At the HSE06 level, high-temperature BLaO$_{3}$ shows a net magnetization of 0.00 μB/atom. At the the RPA on the spins' coupling (on r²SCAN+U's orbitals) level, MnO$_{8}$Sn$_{2}$Sr$_{2}$ (C2/m) shows a RPA ferromagnetic stabilization energy of -6 meV per magnetic atom. At the r2SCAN level, Ba$_{4}$MgN$_{6}$Si$_{2}$ (Fddd) shows a ρ$_{calc}$ of 5.18 g/cm³, a decomposition energy (negative if stable) of -13 meV per atom and an atomization energy per atom of 4.84 eV per atom. At the r2SCAN level, a (1 1 0)-oriented surface of ordered In$_{0.75}$Al$_{0.25}$P (I$\bar{4}$2m) shows a surface energy γ of 0.80 J/m². At the r2SCAN level, ScSe$_{5}$ (Cmcm) shows an atomic volume of 27.0 Å^3/atom. According to r²SCAN+U, Gd2TiO5 (Pnma) has a G of 66.8 GPa and a Young's modulus of elasticity of 173 GPa. According to AMSET (on r²SCAN's bands), Cd3Te2S (P3m1) has a μ$_{e}$ in the photovoltaic cell of 474.7 cm²/Vs and a hole mobility (μ$_{h}$) of the cell's absorber of 92.6 cm²/Vs. According to r2SCAN, Co$_{3}$Fe$_{2}$Si (Cmmm) has a bulk modulus B of 209 GPa. According to r²SCAN+rVV10, Ge$_{3}$SeTe$_{2}$ (P$\bar{3}$m1) has a G of 49 GPa and a Young's modulus of elasticity of 114 GPa. According to r2SCAN, AlGeS (Cmcm) has a G of 12 GPa and a Young's modulus of elasticity of 29 GPa. At the the RPA on formation and cohesion (on r²SCAN's orbitals) level, BiHf (Cmcm) shows a RPA cohesive energy of 4.71 eV per atom and a RPA energy of formation ΔE$_{f}$ of -0.27 eV per atom. According to r²SCANh, colquiriite-type CaF$_{6}$FeLi has a ΔH$_{f}$ of -3.38 eV per atom.